Simulation summary

crystal	space group	system	functional	calculated band gap [eV]
MnCl2	C2/m, no. 12	-	r²SCAN	3.00
Pb2TiSnO6	P4/mmm	at 9 GPa	HSEsol	2.99
Hf2SnO6	Immm, no. 71	-	PBE0	4.32
HgAl2Te4	I-4	-	PBEsol	1.18
ScSbSe2Te	R3m, no. 160	-	GW (G0W0@PBE)	0.80
As	-	free-standing 2D crystal, +3% in-plane uniaxial strain perpendicular to the shortest lattice vector	HSE06	0.91
LiZnSb	P63mc	-1.2% uniaxial strain along [010]	HSE06@PBE	0.87
MnCoRh6	P4/mmm, no. 123	fixed MnCoPt6 cell	LDA (VWN)	0.00